DFT results

## (-111) facet of monoclinic HfO2 hydroxylated to 2.3 terminal and 2.3 bridging OH sites per nm², gain peak (mostly the Mo-O stretch of O bonded to Mo) in the infrared difference spectrum (after less before, reacting groups only, field normal to the surface, 20 cm-1 line width) of the step O-H* + O-MoO2Cl* → (O)2MoO2* + HCl (earlier: MoO2Cl2 binds at O-H and loses Cl as HCl), 1.3 nm² cell
r²SCAN+rVV10 results
remark: not checked against measurements; other bonds also changed, which the equation doesn't show; the product may have lower forms
gain in integrated IR intensity per cell, taken as that of one line of matching height: 150 km/mol